Computed values

[r2SCAN] monoclinic CrCuO₂ in No. 12, uniaxial strain ∥ [001]: +2.4%: net spin moment = 0.00 μB/atom